Simulation summary

CdGa4Bi4S (space group R3m) was studied in r²SCAN+rVV10, where its cell volume per atom equals 30.2 Å^3/atom.